formula & symmetry & system & functional & remark & result \\
\hline
ordered MgSnAs$_{0.5}$P$_{1.5}$ & No. 5 & - & the Bethe-Salpeter equation for an X-ray absorption spectrum (on r2SCAN's bands) & at one of P's 2 sites & cross-section at the first peak of the P K edge by the Bethe-Salpeter equation 0.25 Mb \\
In$_3$SnO$_6$ & No. 148 & (21$\bar{3}$4) surface & DFT-r2SCAN & - & work function 4.18 eV \\
mu-Nb$_6$Fe$_7$ & No. 166 & - & r2SCAN+DMFT at 600 K with a fixed double counting & - & resistivity's change with a tenth of the assumed scattering rate 32 %; paramagnet's electronic thermal conductivity at 600 K by DMFT 18.7 W/(m K) \\
perovskite PrRuO$_3$ & - & - & DFT-r2SCAN & - & energy of formation -2.35 eV/atom \\